Calculated properties

Nb1 S4 Se4 W3 (Imm2), +3% uniaxial strain along [001] by r2SCAN+D3(BJ) → longest distance from Nb to its first shell of neighbours 2.565 Å, mean transverse strain -0.515 %
As6 Mo1 Nb3 (Cm), at 12 GPa by DFT (r2SCAN) → longest distance from Nb to its first shell of neighbours 2.682 Å, change in volume -9.356 %